Simulation summary

We ran r²SCAN+rVV10 on the etch step (*O)3SiH + HF(g) + H2O(g) → (*O)3SiF + H2(g) + H2O(g) (HF replacing H, with H2O as the proton's relay) on SiO2(101) surface in the α-cristobalite phase with a silanol number of 4.9 OH/nm² (single silanols) (1.63 nm² slab model) (remark: so low a frequency is only rough) and found that its lower bound on the magnitude of the TS imaginary frequency is 147 cm-1.